crystal & space group & system & method & density of states within about 0.2 eV of the Fermi level [states/eV per atom] & mean Fermi velocity [10⁵ m/s] \\
\hline
AlB2-type NbB$_2$ & P6/mmm, no. 191 & 6 GPa & LDA (VWN)+SOC & 0.334 & 8.370 \\